DFT results

clean MgO(100), ordered monolayer of the amine C6H7N (R-NH2 → RNH2*, R = phenyl), 4.55 molecules/nm², 2 per cell | optB88-vdW on rev-vdW-DF2 geometries (remark: this kind of calculation missed its lab check; such changes were mostly too negative; not every molecule is bonded to the surface) | work function shift ΔΦ on coating (vacuum-level step, excluding band bending): -0.48 eV
adsorbate-free θ-phase TaN(0001) with Ta as the top layer, ordered monolayer of the thiol C4H10S (R-SH → RS* + ½ H2, R = butyl), 5.38 molecules/nm², 2 per cell | rev-vdW-DF2 (remark: this kind of calculation missed its lab check; such changes were mostly too negative) | work-function modification Δϕ due to the coating: -2.60 eV
Si(111), with one OH on each top Si atom, ordered monolayer of the aminosilane C22H49NSi (O-H* + R-SiMe2(NMe2) → O-SiMe2R* + HNMe2, R = octadecyl), 3.13 molecules per nm², 2 per cell | optB88-vdW on rev-vdW-DF2 geometries (remark: this kind of calculation missed its lab check; such changes were mostly too negative) | work function shift ΔΦ on coating (vacuum-level step, excluding band bending): -0.30 eV
clean Ir(111), ordered monolayer of the alkyne C6H10 (R-C≡CH → RCC* + ½ H2, R = butyl), 4.49 molecules/nm², 2 per cell | optB88-vdW on rev-vdW-DF2 geometries (remark: this kind of calculation missed its lab check; such changes were mostly too negative; noisy by about 0.05 eV) | work-function modification Δϕ due to the coating: -2.21 eV
clean RuAl(110), ordered monolayer of the phosphonic acid C8H19O3P (R-PO(OH)2 → RPO3H* + ½ H2, R = octyl), 3.99 molecules/nm², 1 per cell | rev-vdW-DF2 (remark: this kind of calculation missed its lab check; r2SCAN+rVV10's magnetism here may be an artefact; such changes were mostly too negative) | work-function modification Δϕ due to the coating: -1.06 eV
adsorbate-free monoclinic HfO2(001) surface, ordered monolayer of the phosphonic acid C6H6F9O3P (R-PO(OH)2 → RPO3H* + H*, R = 1H,1H,2H,2H-perfluorohexyl, H* on a surface anion), 3.79 molecules/nm², 1 per cell | rev-vdW-DF2 (remark: this kind of calculation missed its lab check; such changes were mostly too negative; the surface may rebuild to a lower form) | work function shift ΔΦ on coating (vacuum-level step, excluding band bending): 0.12 eV
clean W(110), ordered monolayer of the carboxylic acid C9H18O2 (R-COOH → RCOO* + ½ H2, R = octyl), 4.72 molecules/nm², 1 per cell | rev-vdW-DF2 (remark: this kind of calculation missed its lab check; such changes were mostly too negative; a carboxylate has bent over, and binds through its carbon too) | work-function modification Δϕ due to the coating: -1.18 eV
bare Pt(111), ordered monolayer of C6H6O (R-OH → RO* + ½ H2, R = phenyl), 4.28 molecules per nm², 2 per cell | rev-vdW-DF2 (remark: this kind of calculation missed its lab check; such changes were mostly too negative) | work-function modification Δϕ due to the coating: -1.45 eV
clean Rh(111), ordered monolayer of the sulfonic acid C18H38O3S (R-SO3H → RSO3* + ½ H2, R = octadecyl), 4.6 molecules/nm², 2 per cell | optB88-vdW on rev-vdW-DF2 geometries (remark: this kind of calculation missed its lab check; such changes were mostly too negative; noisy by about 0.05 eV) | work-function modification Δϕ due to the coating: -1.34 eV
bare TiN(100), ordered monolayer of the alcohol C4H10O (R-OH → RO* + ½ H2, R = butyl), 4.48 molecules per nm², 2 per cell | rev-vdW-DF2 (remark: this kind of calculation missed its lab check; such changes were mostly too negative) | work-function modification Δϕ due to the coating: 0.27 eV
clean Al(111), ordered monolayer of the carboxylic acid C13H26O2 (R-COOH → RCOO* + ½ H2, R = dodecyl), 4.84 molecules/nm², 1 per cell | optB88-vdW on rev-vdW-DF2 geometries (remark: this kind of calculation missed its lab check; such changes were mostly too negative; noisy by about 0.05 eV; a thicker slab binds a little more weakly) | work-function modification Δϕ due to the coating: -1.70 eV
clean Au(111), ordered monolayer of the amine C18H39N (R-NH2 → RNH2*, R = octadecyl), 3.92 molecules/nm², 2 per cell | rev-vdW-DF2 (remark: this kind of calculation missed its lab check; such changes were mostly too negative; without the herringbone reconstruction; not every molecule is bonded to the surface) | work-function modification Δϕ due to the coating: -2.08 eV
clean Cu(100), ordered monolayer of C6H6O (R-OH → RO* + ½ H2, R = phenyl), 3.94 molecules/nm², 2 per cell | optB88-vdW on rev-vdW-DF2 geometries (remark: this kind of calculation missed its lab check; such changes were mostly too negative; noisy by about 0.05 eV) | work-function modification Δϕ due to the coating: -0.50 eV
pristine (10-10) surface of wurtzite ZnO, ordered monolayer of the sulfonic acid C8H18O3S (R-SO3H → RSO3* + H*, R = octyl, H* on a surface anion), 2.98 molecules/nm², 1 per cell | r2SCAN+rVV10 on rev-vdW-DF2 geometries (remark: this kind of calculation missed its lab check; such changes were mostly too negative) | work function shift ΔΦ on coating (vacuum-level step, excluding band bending): 0.19 eV
clean GaN(10-10), ordered monolayer of the carboxylic acid C13H10O2 (R-COOH → RCOO* + H*, R = biphenyl-4-yl, H* on a surface anion), 3.04 molecules/nm², 1 per cell | r2SCAN+rVV10 on rev-vdW-DF2 geometries (remark: this kind of calculation missed its lab check; such changes were mostly too negative) | work function shift ΔΦ on coating (vacuum-level step, excluding band bending): -1.50 eV
adsorbate-free monoclinic ZrO2(-111) surface, ordered monolayer of the carboxylic acid C12H22O2 (R-COOH → RCOO* + H*, R = undec-10-enyl, H* on a surface anion), 4.51 molecules/nm², 2 per cell | r2SCAN+rVV10 on rev-vdW-DF2 geometries (remark: this kind of calculation missed its lab check; such changes were mostly too negative) | work function shift ΔΦ on coating (vacuum-level step, excluding band bending): -0.99 eV